We ran MACE-MPA-0+D3(BJ) (machine-learned potential) on InGaAl2O6 (R3) and found that its elastic constant C44 is 93.68 GPa, its Poisson's ratio (Voigt–Reuss–Hill average) is 0.290, its longitudinal wave speed c_L in a polycrystal is 7.786 km s⁻¹, its transverse sound velocity v_t of the polycrystalline aggregate is 4.233 km s⁻¹ and its θ_D from the mean sound velocity is 655.5 K.
When TlAlSb2 (P-4m2) (same cell size and shape as InAlSb2) is calculated with DFT (PBE), the elastic constant C44 is 25.95 GPa, the Poisson's ratio (Voigt–Reuss–Hill average) is 0.311, the longitudinal wave speed c_L in a polycrystal is 3.474 km s⁻¹, the transverse sound velocity v_t of the polycrystalline aggregate is 1.819 km s⁻¹ and the θ_D from the mean sound velocity is 188.2 K.